Simulation summary

Formula	Case	Theory	Remark	Result
the reaction Al(CH3)(Cp)* → Al(CH3)* + (Cp)* on Al/Ir-terminated IrAl(110)	-	rev-vdW-DF2	this method puts whole depositions too far uphill	reaction energy E_rxn, non-interacting separate adsorbates 0.14 eV
HF-aided reaction of Si(OH)₃-NH₂ (SiN cluster model) with liquid water to break the Si-N bond	3 further explicit waters, etchant at 1 mol/L, associative path	PBE0-D3(BJ)/SMD//B3LYP-D4	this method missed its lab check	ΔG of the reactant complex vs. separated reactants (25 °C) -6.6 kJ/mol; ΔG_TS1 relative to the sum of the isolated reactants (Si–O bond making, T = 25 °C) 14.7 kJ/mol; Gibbs energy of the addition intermediate at 25 °C measured from the isolated reactants -3.2 kJ/mol; Gibbs free energy of TS2 (Si–N bond cleavage with H transfer) relative to the separated reactants at 25 °C 11.1 kJ/mol; G_rel of the product complex (25 °C, reference: infinitely separated reactants) -64.1 kJ/mol
a-InGaZnO₄ model prepared by cooling at 3 K/ps	O atom (bonded to 1 In, 1 Ga and 2 Zn; 2.98 Å from the defect) at an O vacancy (charge 0; the missing O was bonded to 1 In and 2 Ga; nearest metals Ga at 1.5 Å, Ga at 1.7 Å, In at 2.4 Å, In at 3.2 Å and Ga at 3.6 Å)	r2SCAN	such values missed their lab check; a learned potential made the glass	C_Q(¹⁷O) 3.21 MHz; asymmetry parameter η of the electric field gradient tensor 0.83
bare Pt(111)	one impact of a neutral 14.3 eV Xe atom, incident at 45° from the normal, on a line that passes 1.61 Å from Pt at the top and 1.20 Å from Pt at the top, slab at 0 K, depths below the host's highest atom, negative above it	r²SCAN molecular dynamics	one trajectory, not a mean	instantaneous projectile kinetic energy (t = 90.1 fs) 9.98 eV; instantaneous projectile kinetic energy (t = 104.3 fs) 7.56 eV; instantaneous projectile kinetic energy (t = 128.4 fs) 7.35 eV; instantaneous projectile kinetic energy (t = 186 fs) 8.18 eV; instantaneous projectile kinetic energy (t = 242.2 fs) 8.14 eV; instantaneous projectile kinetic energy (t = 279.9 fs) 8.09 eV
H-covered Ge(111)	reaction GeH2(g) + H* → GeH3* (insertion in a surface bond) at a surface Ge atom, 1.25 nm² cell	RPBE//r²SCAN+rVV10	not checked against measurements	pre-reaction adsorption energy, negative when bound -0.31 eV; product energy referenced to the separated reactants -1.76 eV
O ingress at the Si-terminated (112) face of MoSi₂ (tetragonal)	the most weakly bound atom of an adsorbed layer of 4.8 O atoms/nm² (4 per cell), with the others left on the surface, from its most stable site on the surface to that up to 2.15 Å deep	RPBE on rescaled rev-vdW-DF2 geometries	not checked against measurements; a lower route may have been missed	effective barrier for the overall process, ZPE not included 2.68 eV
surface reaction Al(CH₃CH(CH₂)CH₃)3F(ads) + RuF₄(ads) → Al(CH₃CH(CH₂)CH₃)2F(ads) + Ru(CH₃CH(CH₂)CH₃)F₄(ads) on RuAl(100) with Al termination	-	optB88-vdW//rev-vdW-DF2	the same calculation in rev-vdW-DF2 missed its lab check; the barrier may be too low, as DFT didn't follow the whole path	reaction barrier referenced to the separately adsorbed reactants 1.08 eV
zincblende Si₀.₅Ge₀.₅	Oᵢ-Hᵢ complex, an ordered alloy, charge -1, Cs symmetry, local vibrational mode: the 7th highest of 8, in a phonon gap	r2SCAN	-	angular deviation from ⟨111⟩ of the motion of the oxygen atom in the defect 27 deg
bcc Mo(110) / I4/mmm Al4Ca(100) junction	listed from the bottom up, matched at 21:3 surface cells, strained by up to 0.8%, each crystal's close-packed rows turned from the last one's by 9°	r2SCAN	an idealized interface	interplanar distance across the Mo/Al₄Ca interface (Mo lower, Al₄Ca upper) 2.28 Å; minimum Mo–Al distance across the lower Mo/upper Al₄Ca interface 2.53 Å; minimum Mo–Ca distance across the lower Mo/upper Al₄Ca interface 3.14 Å
the reaction Ru(C2H5)Cp(CO)2* → Ru(cyclo[CCHCHCHCH])(C2H5)(CO)2* + H* on Ru(0001) precovered with 5.0 C2H5 per nm²	1.59 nm² cell	harmonic transition-state theory on rev-vdW-DF2	this method missed its lab check on clean surfaces' barriers; the layer rearranges into a higher form than its reference, and a lower one may exist; the search may have missed a lower arrangement of the layer; may be too fast, as any rise to the separated fragments isn't counted	decadic logarithm of the forward rate coefficient in s⁻¹ at 200 °C 9.6; decadic logarithm of the forward rate coefficient in s⁻¹ at 300 °C 10.2; decadic logarithm of the forward rate coefficient in s⁻¹ at 400 °C 10.7; log₁₀ of the reaction probability per gas-surface collision at 300 °C, without blocking by the layer -1.3
polar orthorhombic HfO₂ doped with 25% Zr (cation-site basis), dopant-ordered by filling adjacent cation planes perpendicular to the Pca2_1 c axis in turn	stress-free, Hf24Zr8O64 cell, uniform polarization reversal with the polar and spacer layers swapping roles	r2SCAN	not checked against measurements	reaction energy of polarization switching, E_final − E_initial, without dopant rearrangement 0.0 meV per formula unit; spontaneous polarization P_s (half the switched charge along c) 52.0 μC/cm²
clean TiN(100)	reaction Mo(NtBu)2(NMe2)2 → Mo(NtBu)2(NMe2)* + NMe2* (Mo(NtBu)2(NMe2)2 = bis(tert-butylimido)bis(dimethylamido)molybdenum) at a full inhibitor layer of trimethoxy(propyl)silane (bound by Si(nPr)(OMe)3 → SiC5H13O2* + CH3O*; 1.7 per nm²), less one molecule per cell,, 1.78 nm² cell	rev-vdW-DF2//r²SCAN+rVV10	not checked against measurements	ΔE_r for forming the adsorbed products from the non-interacting reactants -0.99 eV